Simulation summary

Formula	Symmetry	Case	Theory	Remark	Result
(001) SnPt2Cs surface	Pmmn, orthorhombic	-	r²SCAN	-	work function 1.93 eV
SiO5S	P212121, orthorhombic	-	HSE06 with spin-orbit coupling where it matters, at 300 K	-	density-of-states mass of the electrons in HSE06 0.51 mₑ
Ag7HgMnGa7O8S8	P1	-	r2SCANh	-	density 5.12 g/cm³; energy above competing phases 113 meV/atom
Al8ZnPt4Ni6Ti	I4/mmm, tetragonal	-	r²SCAN	-	shear modulus 79 GPa; Young's modulus 208 GPa
(210) Ta2Hg2O7 surface	Fd-3m, cubic	-	r²SCAN	perhaps lowered by a distortion	surface energy 1.31 J/m2
CaTlB5O10	P21/c, monoclinic	-	r²SCAN	-	magnetic moment 0.00 μB/atom
Pt4Si	R-3m	(0001) surface	r²SCAN	-	surface energy 0.96 J/m2
GaAlN2	Pna21	C on N's site	the study of a defect (r2SCAN+rVV10, against HSE06's band edges, with one trapped carrier's self-interaction removed)	-	defect's formation energy in mid-gap, under the growth that favours it 2.44 eV